Calculated properties

| Formula | Space group | Theory | Volume-specific absorption cross-section σ_abs/V of a small sphere in H₂O (400–700 nm) [μm²/μm³] | Volume-specific absorption cross-section σ_abs/V of a small sphere in H₂O (700–1350 nm) [μm²/μm³] |
|---|---|---|---|---|
| Ti3InO | Pm-3m | DFT-r2SCAN | 15 | 5.3 |
| Ba2Cu4Zn5 | C2/m | DFT-r2SCAN | 25 | 3.8 |
| Sr3AgAl4 | Pmmn | DFT-r2SCAN | 19 | 5.5 |
| Zr5FePt2 | Pbam | DFT-r2SCAN | 13 | 4.7 |